* delta-TiH2, neutral H vacancy, Ti-rich case, periodic cell with 48 atoms: PBEsol energy of formation 0.04 eV